Q: What does RPBE give for the Σ19 (532)[-111] symmetrical tilt grain boundary in body-centered cubic tungsten (remark: the same calculation in r2SCAN missed its lab check)?
A: The grain boundary energy is 2.046 J/m^2.